DFT results

At the r2SCAN+rVV10 level, Au<sub>5</sub>Sb<sub>4</sub> (I4/m, tetragonal) shows a ΔE<sub>f</sub> of 0.1 eV per atom.

At the r2SCAN+rVV10 level, Y<sub>4</sub>GeSiTe<sub>2</sub> (P2/m, monoclinic) shows a single-crystal elastic constant C44 of 54.9 GPa, a single-crystal elastic constant C55 of 54.7 GPa, a single-crystal elastic constant C66 of 43.1 GPa, a single-crystal elastic constant C15 of -17.6 GPa, a single-crystal elastic constant C25 of 17.4 GPa and a single-crystal elastic constant C35 of 0.0 GPa.

At the DFT (r2SCAN) level, Ir<sub>5</sub>Ta<sub>4</sub>Mg (P4/mmm, tetragonal) shows a NN Ta–Ir separation of 2.70 Å and a NN Mg–Ir separation of 2.75 Å.

According to r2SCAN+U, Ni<sub>5</sub>Te<sub>2</sub>O<sub>12</sub> (C2, monoclinic) has an average net Bader charge per Ni atom of 1.39 e, an average net Bader charge per Te atom of 3.36 e and an average net Bader charge per O atom of -1.14 e.

According to DFT (r2SCAN), Zn<sub>4</sub>RhBa<sub>2</sub> (I4/mmm, tetragonal) has a Re(ε) at 633 nm of 1.4 and a dielectric loss factor ε″ at 633 nm wavelength of 7.2.

At the r2SCAN+rVV10 level, terbium(III) telluride (Tb<sub>2</sub>Te<sub>3</sub>) (Fddd, orthorhombic) shows a compression modulus of 36 GPa.

At the r2SCAN+rVV10 level, C<sub>14</sub>H<sub>15</sub>NO<sub>3</sub>S (P2<sub>1</sub>, monoclinic) shows a calculated minimum direct band gap of 3.16 eV.

According to DFT (r2SCAN), Ti2AuSn (I4/mmm) has a NN Au–Sn separation of 2.91 Å and a nearest-neighbour Ti–Ti distance of 2.91 Å.